DFT results

When BeAlSiP3 (Cc) is calculated with PET-OMat-S+D3(BJ) (machine-learned potential), the bulk modulus K is 93 GPa. When PdIn2 (Fm-3m) is calculated with MACE-MPA-0 (machine-learned potential), the bulk modulus K is 67 GPa. We ran GFN1-xTB (tight binding) on In2GaAl2P5 (I-4m2) and found that its bulk modulus K is 71 GPa. When TaAgPtZn (I-4m2) is calculated with PBEsol, the bulk modulus K is 196 GPa. We ran optB88-vdW on Zr2RuPd (Fm-3m) and found that its bulk modulus K is 164 GPa. When Nb2Cr3Mo (R-3m) is calculated with HSE06, the bulk modulus K is 253 GPa. When Ta2Ti2MoP5 (P-6m2) is calculated with PBEsol, the bulk modulus K is 184 GPa. We ran HSE06 on PtPd6Ag (Fm-3m) and found that its bulk modulus K is 175 GPa. When ZnCd2HgS3Se (Pm) is calculated with Stillinger-Weber (force field), the bulk modulus K is 67 GPa. We ran PBEsol on La3Zn2Si (P4/mmm) and found that its bulk modulus K is 55 GPa. We ran PBEsol on Nb3Rh (P4/mmm) and found that its bulk modulus K is 215 GPa. We ran r2SCAN on CdSiN2 (I-42d) and found that its bulk modulus K is 193 GPa. When AgCuAlGaTe4 (I-4) is calculated with PET-OMat-S+D3(BJ) (machine-learned potential), the bulk modulus K is 52 GPa. We ran PET-OMAD-S (machine-learned potential) on Ta2NbGe2 (P4/mbm) and found that its bulk modulus K is 184 GPa. We ran PBEsol on Y3Sc2AlN6 (P3m1) and found that its bulk modulus K is 190 GPa. We ran PBEsol on Hf6N2O (P-31m) and found that its bulk modulus K is 191 GPa.